DFT results

Task: estimate the r2SCAN+rVV10 shifted to the HSE06 gap result for MnFrP (P4/nmm).
Answer: calculated offset of the absorption onset above the band gap 0.03 eV, E_onset (direct absorption, α = 10/μm) 1.93 eV, direct absorption coefficient at 589 nm 26 per μm and ideal solar cell efficiency η (thickness L = 0.5 μm, direct absorption) 31.8 %